First-principles data

## (1̄11)-oriented monoclinic HfO₂ after surface hydroxylation (2.3 × 10¹⁴ terminal and 2.3 × 10¹⁴ bridging OH groups/cm²), Cl atom (bonded to W, and to Hf of the surface; one of 3 alike) of intact adsorbed WCl6, surface coverage 0.76 nm⁻²
PBEsol ΔSCF on r2SCAN+rVV10 geometries results
remark: its lab check passed, but had no case like this; at best metastable, as a reacted form is lower; a bond of the surface opens
Cl 2p3/2 binding energy (referenced to the vacuum level of the adsorbate-free surface, calibrated to one measured line): 203.93 eV